[r2SCAN] monoclinic Pb3Zn3SeTe5 in No. 10: length of lattice vector a = 7.514 angstrom, lattice constant b = 4.337 angstrom, c lattice constant = 10.42 angstrom, ρ = 7.512 g/cm^3, average nearest-neighbour interatomic distance = 2.890 angstrom, conventional unit-cell parameter β = 92.25 deg
[PET-MAD-S 1.6 (machine-learned potential)] Mg2CdAuZn4 in Pm: frequency of the lowest Γ-point optical mode (negative values denote imaginary frequencies) = 48.06 cm^-1
[PBEsol] monoclinic Ti3NbAl8 in No. 8: E_form = -0.42 eV atom⁻¹
[r²SCAN+rVV10+SOC] Mo6SnPb in P4/mmm: D(E) averaged from about 0.2 eV below to about 0.2 eV above E_F = 0.893 states/eV per atom